Formula; Space group; Functional; Volume [Å^3/atom]
monoclinic Hf₄SnS₁₀; C2/m; PET-OMAD-S+D3(BJ) (machine-learned potential); 20.5
monoclinic MgHgPb₂As₄; C2; DFT-r2SCAN; 29.7
orthorhombic Hf₂O; Pnnm; DFT-PBEsol; 14.9
monoclinic Ca₂Pd₂CuGe₃; Pm; PET-OMat-S (machine-learned potential); 19.8